Computed values

NbMoO4 in Cmmm by GGA-PBE => DOS within ~0.2 eV of E_F 0.583 states/eV per atom
LiAg7 in Fm-3m, on the lattice of LiPd7 by GGA-PBEsol => DOS within ~0.2 eV of E_F 0.276 states/eV per atom, Voigt–Reuss–Hill shear modulus 61.92 GPa, Young's modulus (Voigt–Reuss–Hill average) 169.2 GPa, C11 250.6 GPa, C12 191.1 GPa, C44 100.7 GPa
Na2PbSnO4 in P-6m2 by PBE+D3(BJ) => DOS within ~0.2 eV of E_F 0.087 states/eV per atom
NbMoSe4, two-dimensional crystal by GGA-PBEsol => DOS within ~0.2 eV of E_F 0.639 states/eV per atom
Pb2BiTaO6 in P4/mmm by GGA-PBEsol => DOS within ~0.2 eV of E_F 0.165 states/eV per atom
rutile WO2 by GGA-PBEsol => DOS within ~0.2 eV of E_F 0.280 states/eV per atom
LaZn in Pm-3m by r²SCAN => DOS within ~0.2 eV of E_F 1.006 states/eV per atom, mean magnitude of the group velocity on the Fermi surface 4.058 10⁵ m/s
Rb4PBr in P-6m2 by PBE+D3(BJ) (remark: doubtful) => DOS within ~0.2 eV of E_F 0.054 states/eV per atom
GaAlNAs in P3m1 by DFT-LDA => DOS within ~0.2 eV of E_F 0.139 states/eV per atom
La2Sb in I4/mmm, (001) plane strained biaxially by +0.8% by r²SCAN => DOS within ~0.2 eV of E_F 1.212 states/eV per atom
SbTaC2 in P3m1 by GGA-PBE => DOS within ~0.2 eV of E_F 0.439 states/eV per atom
NbNBr in Cmmm by GGA-PBE => DOS within ~0.2 eV of E_F 0.499 states/eV per atom
C15 CaAl2 by WC => DOS within ~0.2 eV of E_F 0.478 states/eV per atom
Y2Mg3Cd5 in Amm2 by optB88-vdW => DOS within ~0.2 eV of E_F 0.559 states/eV per atom
Ta3PtSi4 in Pm, (001) plane strained biaxially by +2% by GGA-PBEsol => DOS within ~0.2 eV of E_F 0.523 states/eV per atom, strain energy per atom 6.909 meV per atom, mean in-plane stress σ_∥ (positive = tensile) 3.574 GPa
ScBP2 in P-3m1, pressure: 7.5 GPa by AM05 => DOS within ~0.2 eV of E_F 0.274 states/eV per atom
NiAs-type MoN in P63/mmc, at 5 GPa by optB86b-vdW => DOS within ~0.2 eV of E_F 0.471 states/eV per atom, mean magnitude of the group velocity on the Fermi surface 6.909 10⁵ m/s
HfZr4CN4 in R3m, +3% (0001) biaxial strain, out-of-plane dimension fixed by vdW-DF2 => DOS within ~0.2 eV of E_F 0.331 states/eV per atom
InAsF4 in Cmmm, in the unit cell of AgAsF4 by GGA-PBEsol => DOS within ~0.2 eV of E_F 0.112 states/eV per atom
h-TiAl2 by r²SCAN+rVV10 => DOS within ~0.2 eV of E_F 0.406 states/eV per atom
D022 TaAl3 in I4/mmm by SCAN => DOS within ~0.2 eV of E_F 0.146 states/eV per atom
Al in Fm-3m, +2% (001) biaxial strain, out-of-plane dimension fixed by PBEsol+D3(BJ) => DOS within ~0.2 eV of E_F 0.385 states/eV per atom, mean magnitude of the group velocity on the Fermi surface 14.92 10⁵ m/s, mean in-plane stress σ_∥ (positive = tensile) 4.043 GPa
alpha-MoB2, sheared by +2.25% between the [0001] and [11-20] axes by SCAN => DOS within ~0.2 eV of E_F 0.470 states/eV per atom, mean magnitude of the group velocity on the Fermi surface 6.767 10⁵ m/s, strain energy per atom 1.976 meV per atom, shear component of the stress tensor 3.264 GPa
HgAlO2 in R-3m by optB88-vdW => DOS within ~0.2 eV of E_F 0.371 states/eV per atom, mean magnitude of the group velocity on the Fermi surface 3.570 10⁵ m/s